PBEsol predicts that Br6 In1 Sn1 Y1 (space group P312) has a lowest optical phonon at the zone centre (negative if imaginary) of 10.07 cm⁻¹. BEEF-vdW predicts that Ca2 Mn2 O2 S1 Se1 (space group P1) has a largest spin moment on one atom of 4.174 μB. HSE06 gives a (10-10)-oriented Pd6 Sb2 Sn1 surface (space group P-62m) (t_film = 6.4 Å) a computed band gap of 0.00 eV. r²SCAN gives the neutral point defect Cu_Sn in Cu7 Sn1 (space group Fm-3m) (supercell of 32 atoms, under tin-rich conditions) a formation energy of -0.38 eV. HSE06 predicts that the point defect S_Cl in Cl2 H8 N4 Zn1 (space group C2/m) (1 in every 6 substituted) has a substitution energy of 3.04 eV. SevenNet-l3i5 (machine-learned potential) predicts that the point defect Fe_Ni in Hf3 Ni1 Si3 (space group C2/m) (1 in every 6 substituted) has a substitution energy of 0.24 eV. r²SCAN gives the (11-20) surface of CoCu2Al (space group R3m) (7.8 Å film) a net magnetic moment of 0.40 μB/atom. r²SCAN+rVV10 gives the neutral point defect S_Mg in Co3 Cr1 Mg2 S8 (space group R-3m) (28 atoms/cell) (remark: not the ground state; doubtful: the moment doesn't fit the electron count, so bands are partly filled on this k-mesh) a computed widest gap near the Fermi level of 0.540 eV and a computed gap between filled and empty levels of 0.000 eV. MS-PBEl gives Hf2 Nb1 O8 Ti1 (space group Cmmm) a net magnetic moment of 0.08 μB/atom. HSE12s predicts that a sheet of V2Sn2S3Se5 (space group Cm) (1 layer) (remark: doubtful: this k-mesh is coarse for a metal) has a work function of 6.41 eV. HSE06 gives the neutral point defect Al_As (site 1 of 4) in Al5 As8 B1 Ga2 (space group Fmm2) (32 atoms per supercell, pure elements as reference) (remark: doubtful: it includes the strain energy of another functional's geometry) a formation energy of 3.79 eV. HISS gives the neutral point defect V_S (next to 1 Ti and 2 Zr) in a sheet of S6 Ti1 Zr2 (27 atoms/cell) a net spin moment of the cell of 2 μB and a largest spin moment on one atom of 0.813 μB.